La2Cu2O5 [Pbam, no. 55], Na-for-La substitution (NaLa), sublattice concentration 1/8 by r2SCAN -> average DOS within approximately ±0.4 eV of the Fermi level 0.211 states/eV per atom
Ca3Ni7Si2 [R-3m, no. 166] by PBEsol -> average DOS within approximately ±0.4 eV of the Fermi level 0.573 states/eV per atom, VRH shear modulus G 54.47 GPa, VRH Young's modulus 140.7 GPa, elastic tensor component C11 178.3 GPa, elastic tensor component C12 67.49 GPa, elastic tensor component C13 77.59 GPa
Au4In3Sb [I4/mmm, no. 139], neutral vacant Au site (VAu) (next to 4 In and 2 Sb), calculated in a cell of 32 atoms by HSEsol (remark: doubtful) -> average DOS within approximately ±0.4 eV of the Fermi level 0.307 states/eV per atom
α-nickel molybdate [C2/m, no. 12], Au-for-Mo substitution (AuMo) (site 2 of 2), sublattice concentration 1/4 by r²SCAN+rVV10 -> theoretical ε(lowest unoccupied) − ε(highest occupied) 0.071 eV
Cu4TlIn3Te8 [C2, no. 5] by r2SCAN -> theoretical band-gap energy 0.0 eV
Mn5Al [Cmmm, no. 65], (100) face, 3.9 Å thick layer by PBEsol+SOC (remark: doubtful) -> work function Φ 5.0 eV
Ti7Sn4 [C2/m, no. 12], Ga-for-Sn substitution (GaSn) (10-fold site), sublattice concentration 1/12 by r2SCAN -> lattice constant a 9.844 Å, lattice constant b 5.687 Å, unit cell dimension c 8.055 Å, mean distance between the dopant and its 10 nearest neighbours 2.759 Å, relative variation of the volume per atom -1.132 %
BaCoSeSO8 [Cm, no. 8] by TM -> theoretical band-gap energy 1.6 eV
Sr2SnSe4 [Ama2], P substituting for Se (4-fold site), 1 in 16 by r2SCAN -> substitution energy 2.5 eV
MgNiP [P63/mmc], As substituting for P, 1 in 8 by rVV10 -> average DOS within approximately ±0.4 eV of the Fermi level 0.480 states/eV per atom
Ag2CdSiSeTe3 [Cm], (010) surface, 17.5 Å film by HSE06 -> electron affinity χ 4.3 eV
Ag3BiSe4 [C2/m, no. 12] by r2SCAN -> average DOS within approximately ±0.4 eV of the Fermi level 0.390 states/eV per atom
Heusler NbCo2Al [Fm-3m], (110) surface, 8.3 Å film by HSE12s -> theoretical band-gap energy 0.0 eV
Ca2Cu4PtGe3 [C222], Si substituting for Ge (4-fold site), 1 in 9 by BEEF-vdW -> substitution energy 0.0 eV
Ag8P [I4/mmm], (100) surface, 8.6 Å film by HSE06 (remark: doubtful) -> work function Φ 4.4 eV
C15 TiCo2 by r2SCAN -> average DOS within approximately ±0.4 eV of the Fermi level 1.320 states/eV per atom